Calculated properties

Task: estimate the r2SCAN result for YPtSn2 (space group P4/nmm, tetragonal).
Answer: Vzz(Y) 2.85 ×10²¹ V/m² and electric field gradient asymmetry η at the yttrium nucleus 0.00

Q: What does r2SCAN give for W2MnFe3 (space group R-3m, rhombohedral)?
A: The Vzz(W) is 2.91 ×10²¹ V/m², the electric field gradient asymmetry η at the tungsten nucleus is 0.00, the Vzz(Mn) is -0.17 ×10²¹ V/m², the electric field gradient asymmetry η at the manganese nucleus is 0.00, the size of the Mn NMR quadrupolar coupling CQ is 1.38 MHz and the frequency of the uppermost Mn NQR line is 0.415 MHz.

Q: What does r2SCAN give for Ca2Pt3Al (space group R-3m, rhombohedral)?
A: The Vzz(Ca) is 0.26 ×10²¹ V/m², the electric field gradient asymmetry η at the calcium nucleus is 0.00, the size of the Ca NMR quadrupolar coupling CQ is 0.258 MHz, the frequency of the uppermost Ca NQR line is 0.055 MHz, the Vzz(Al) is -2.34 ×10²¹ V/m² and the electric field gradient asymmetry η at the aluminum nucleus is 0.00.

Q: What does r2SCAN give for SrAg2In (space group Pnma)?
A: The Vzz(Sr) is 2.58 ×10²¹ V/m², the electric field gradient asymmetry η at the strontium nucleus is 0.24, the size of the Sr NMR quadrupolar coupling CQ is 19.0 MHz, the frequency of the uppermost Sr NQR line is 3.16 MHz, the Vzz(Ag) is 9.94 ×10²¹ V/m² and the electric field gradient asymmetry η at the silver nucleus is 0.98.

Task: estimate the r2SCAN result for Hf4GaAlC2 (space group P-6m2, hexagonal).
Answer: Vzz(Ga) -17.0 ×10²¹ V/m², electric field gradient asymmetry η at the gallium nucleus 0.00, size of the Ga NMR quadrupolar coupling CQ 70.5 MHz, frequency of the uppermost Ga NQR line 35.2 MHz, Vzz(Al) -5.16 ×10²¹ V/m² and electric field gradient asymmetry η at the aluminum nucleus 0.00

Task: estimate the r2SCAN result for MgInCrS4 (space group Imma, orthorhombic).
Answer: Vzz(Mg) 0.25 ×10²¹ V/m², electric field gradient asymmetry η at the magnesium nucleus 0.16, size of the Mg NMR quadrupolar coupling CQ 1.19 MHz, frequency of the uppermost Mg NQR line 0.355 MHz, Vzz(In) 3.61 ×10²¹ V/m² and electric field gradient asymmetry η at the indium nucleus 0.43

Q: What does r2SCAN give for Sr2Mg6Zn (space group C2/m)?
A: The Vzz(Sr) is -1.24 ×10²¹ V/m², the electric field gradient asymmetry η at the strontium nucleus is 0.67, the size of the Sr NMR quadrupolar coupling CQ is 9.15 MHz, the frequency of the uppermost Sr NQR line is 1.47 MHz, the Vzz(Zn) is -2.48 ×10²¹ V/m² and the electric field gradient asymmetry η at the zinc nucleus is 0.10.

Task: estimate the r2SCAN result for Y3Bi5O12 (space group I-43m, cubic).
Answer: Vzz(Y) -9.17 ×10²¹ V/m² and electric field gradient asymmetry η at the yttrium nucleus 0.00

Q: What does r2SCAN give for LiScHfS4 (space group Imma, orthorhombic)?
A: The Vzz(Li) is 0.017 ×10²¹ V/m², the electric field gradient asymmetry η at the lithium nucleus is 0.90, the size of the Li NMR quadrupolar coupling CQ is 0.017 MHz, the frequency of the uppermost Li NQR line is 0.009 MHz, the Vzz(Sc) is 0.94 ×10²¹ V/m² and the electric field gradient asymmetry η at the scandium nucleus is 0.44.

Q: What does r2SCAN give for Ca2AgGa3 (space group Cm, monoclinic)?
A: The Vzz(Ag) is 7.05 ×10²¹ V/m² and the electric field gradient asymmetry η at the silver nucleus is 0.39.

Q: What does r2SCAN give for CaLaNi4Ge2 (space group P-6m2)?
A: The Vzz(Ca) is -3.13 ×10²¹ V/m², the electric field gradient asymmetry η at the calcium nucleus is 0.00, the size of the Ca NMR quadrupolar coupling CQ is 3.09 MHz, the frequency of the uppermost Ca NQR line is 0.661 MHz, the Vzz(La) is -16.1 ×10²¹ V/m² and the electric field gradient asymmetry η at the lanthanum nucleus is 0.00.

Task: estimate the r2SCAN+rVV10 result for C5H12N2S (space group C2/c).
Answer: Vzz(N) -9.89 ×10²¹ V/m², electric field gradient asymmetry η at the nitrogen nucleus 0.07, size of the N NMR quadrupolar coupling CQ 4.89 MHz, frequency of the uppermost N NQR line 3.75 MHz, Vzz(S) 20.1 ×10²¹ V/m² and electric field gradient asymmetry η at the sulfur nucleus 0.82

Q: What does r2SCAN+rVV10 give for CsNa2Cl3 (space group Immm)?
A: The Vzz(Cs) is 2.67 ×10²¹ V/m², the electric field gradient asymmetry η at the cesium nucleus is 0.16, the size of the Cs NMR quadrupolar coupling CQ is 0.222 MHz, the frequency of the uppermost Cs NQR line is 0.047 MHz, the Vzz(Na) is 0.37 ×10²¹ V/m² and the electric field gradient asymmetry η at the sodium nucleus is 0.32.

Task: estimate the r2SCAN result for NaCePu2S4 (space group P2/m, monoclinic).
Answer: Vzz(Na) -0.10 ×10²¹ V/m², electric field gradient asymmetry η at the sodium nucleus 0.98, size of the Na NMR quadrupolar coupling CQ 0.240 MHz and frequency of the uppermost Na NQR line 0.138 MHz

Q: What does r2SCAN give for Pd6ZnIn3 (space group P2_1/m, monoclinic)?
A: The Vzz(Zn) is -1.55 ×10²¹ V/m², the electric field gradient asymmetry η at the zinc nucleus is 0.65, the size of the Zn NMR quadrupolar coupling CQ is 4.57 MHz and the frequency of the uppermost Zn NQR line is 1.28 MHz.

Task: estimate the r2SCAN+rVV10 result for CsKHfSe3 (space group C2/c, monoclinic).
Answer: Vzz(Cs) -4.96 ×10²¹ V/m², electric field gradient asymmetry η at the cesium nucleus 0.23, size of the Cs NMR quadrupolar coupling CQ 0.411 MHz, frequency of the uppermost Cs NQR line 0.088 MHz, Vzz(K) 1.16 ×10²¹ V/m² and electric field gradient asymmetry η at the potassium nucleus 0.83